| formula | case | theory | remark | result |
|---|---|---|---|---|
| free-standing (011) slab of polar orthorhombic (Pca21) ZrO<sub>2</sub> with 10 cation layers | polar axis ∥ c, adsorbate-free | LDA on r²SCAN+rVV10 geometries | not checked against measurements; includes the effect of the field from its faces' net charge; it may have no barrier to the lower form; only metastable | slab energy in excess of the bulk crystal divided by the total area of both surfaces 2.002 J m⁻²; ΔE<sub>tot</sub> w.r.t. the bulk P21/c phase 512.7 meV per cation |
| free-standing (011) slab of polar orthorhombic (Pca21) Hf<sub>0.5</sub>Zr<sub>0.5</sub>O<sub>2</sub> with 8 cation layers | polarization along c, alternating Hf and Zr planes, 1 O replaced by NH per 37 Å² cell on each surface | r²SCAN on r²SCAN+rVV10 geometries | not checked against measurements; includes the effect of the field from its faces' net charge; it may have no barrier to the lower form; only metastable | excess energy normalised to surface area, averaged over both sides, taking the crystal and free NH<sub>3</sub> and H<sub>2</sub>O at 0 K as zero 2.255 J m⁻²; total energy referenced to the monoclinic (P21/c) bulk crystal and isolated NH<sub>3</sub> and H<sub>2</sub>O at T = 0 K 714.2 meV per cation |